DFT results

Pb₆CoLa (P4/mmm, #123) by DFT-PBEsol → density of states within about 0.2 eV of the Fermi level 0.766 states/eV per atom, elastic constant C11 64.91 GPa, elastic constant C12 60.18 GPa, elastic constant C13 39.66 GPa, elastic constant C33 81.66 GPa, elastic constant C44 -1.29 GPa
Fe4Cd3Ge (P4/mmm), on the lattice of Fe4Al3Ge by DFT (LDA) → density of states within about 0.2 eV of the Fermi level 0.872 states/eV per atom, spin polarisation near the Fermi level -54.99 %, largest spin moment on one atom 1.645 μB
PbZrO3 (R-3) by DFT-r2SCAN (remark: doubtful: two programs disagree under PBEsol) → lattice constant c 19.32 Å, mean distance from the Pb site to its 6 nearest neighbours 2.930 Å
4Hb-tantalum disulfide, +1% (0001) biaxial strain by rev-vdW-DF2 → density of states within about 0.4 eV of the Fermi level 0.538 states/eV per atom, energy relative to the unstrained cell 2.757 meV/atom, mean in-plane stress, positive in tension 2.332 GPa
Mg4SSe2Te (C222), -0.8% uniaxial strain along [001] by DFT-r2SCAN → lattice constant a 6.001 Å, lattice constant b 18.10 Å, lattice constant c 11.86 Å, density 3.208 g/cm³, mean distance to the nearest neighbour 2.537 Å, shortest distance from S to its first shell of neighbours 2.468 Å
Ca3SrTa2O9 (P-3m1) by TPSS (remark: doubtful) → hole mass (harmonic mean over directions) 1.808 m_e
BiGaInCoLa (P1̄, #2), P1̄ configuration by BEEF-vdW (remark: doubtful: it includes the strain energy of another functional's geometry) → energy relative to the Pmmm order 69.45 meV/atom
TaCoNi2 (Amm2), +3% biaxial strain in the (001) plane by SCAN → density of states within about 0.2 eV of the Fermi level 0.458 states/eV per atom
In₂Sc₆N (Fm3̄m, #225), +1.5% (111) biaxial strain by r2SCAN-L → volume 21 Å³/atom
NiCo₃Ge₄ (C2/m, #12) by DFT-r2SCAN → volume 13 Å³/atom
Ti2TaV3C4 (P-3m1), at 16 GPa by AM05 → magnetic moment 0.1 μB/atom
C10H12N2O8S2 (P-1), +2% biaxial strain in the (001) plane, other dimensions held by PET-OMat-S+D3(BJ) (machine-learned potential) → energy relative to the unstrained cell 0.889 meV/atom, mean in-plane stress, positive in tension 0.607 GPa
AlGa₄Ir (I4/mcm, #140) by DFT-HSE06 → density of states within about 0.4 eV of the Fermi level 0.275 states/eV per atom, shear modulus (Hill average) 41.98 GPa, Young's modulus (Hill average) 111.8 GPa, elastic constant C11 173.4 GPa, elastic constant C12 51.60 GPa, elastic constant C13 75.53 GPa
Ru₃CoMn₂Ca₃Sb₆ (F222, #22) by WC (remark: doubtful) → magnetic moment 0.3 μB/atom
MoSnS₄, 2D sheet by DFT-r2SCAN (remark: doubtful: the gap is so narrow that the bands may be crossed or inverted) → calculated band gap 0.1 eV
MoRu5 (Cmmm), at 6 GPa by DFT (LDA) → density of states within about 0.2 eV of the Fermi level 1.032 states/eV per atom
Ir2MnZn5 (I4/mmm) by PBEsol+DMFT → largest lasting moment of a d shell in the paramagnet 3.336 μB, largest instantaneous moment of a d shell 3.497 μB
HgGaCl4 (P-1), -1.2% uniaxial strain along [100] by CHGNet 0.3.0+D3(BJ) (machine-learned potential) → volume 27 Å³/atom
ScBr₂I (C2/m, #12) by HSE06+D3 → lattice constant a 6.763 Å, lattice constant b 12.26 Å, lattice constant c 6.959 Å, density 3.962 g/cm³, mean distance to the nearest neighbour 2.707 Å, β of the conventional cell 105.5 °
C₄H₈N₁₀O₈ (P1̄, #2), +1.6% equibiaxial strain in (010), other strain components zero by HSE06+D3(BJ) (remark: doubtful) → electron effective mass 4.47 m_e
Cu₆Pt (R3̄, #148), lattice parameters set to NiCu₆ values by DFT-r2SCAN → elastic constant C33 408.6 GPa, elastic constant C44 58.94 GPa, Poisson's ratio (Hill average) 0.373, longitudinal speed of sound in a polycrystal 5.321 km/s, transverse speed of sound in a polycrystal 2.392 km/s, elastic Debye temperature 358.4 K
hafnia (HfO₂) (Fm3̄m, #225), lattice parameters set to NpO₂ values by DFT-r2SCAN → calculated smallest direct gap 3.694 eV [expt.: unstrained HfO2 (phase not stated): smallest direct gap = 5.9 eV]
TiHf2VO8 (C222), +2% biaxial strain in the (100) plane by DFT-PBEsol → volume 13 Å³/atom
MgSbTe2Cl (C2/m) by DFT-r2SCAN (remark: doubtful) → electron effective mass 0.27 m_e
NaBiS2 (P4/mmm) by DFT-PBEsol → volume 22 Å³/atom
CoN (P-6m2) by DFT-r2SCAN → volume 8 Å³/atom
TaPt3 (Pm-3m) by PET-OMat-S (machine-learned potential) → lowest optical phonon at the zone centre (negative if imaginary) 94.44 cm⁻¹
BiSnCu₂ (P6̄m2, #187) by DFT-r2SCAN → density of states within about 0.4 eV of the Fermi level 0.359 states/eV per atom, energy relative to the P-3m1 order with 50% unlike pairs 1.708 meV/atom
AgAuS (C2/c) by PBEsol+D3(BJ) (remark: doubtful: it includes the strain energy of another functional's geometry) → energy relative to the P21/m order 4.738 meV/atom
zirconium germanate (ZrGeO₄) (Cmmm, #65) by DFT-r2SCAN → calculated band gap 1.9 eV
LiClF (I4/mmm, #139) by DFT-HSE06 → calculated band gap 2.7 eV
PdMn (P4/mmm, #123), at 12 gigapascals by DFT-PBEsol (remark: not the ground state) → density 9.914 g/cm³, mean distance to the nearest neighbour 2.617 Å, shortest distance from Mn to its first shell of neighbours 2.617 Å, change in volume -6.273 %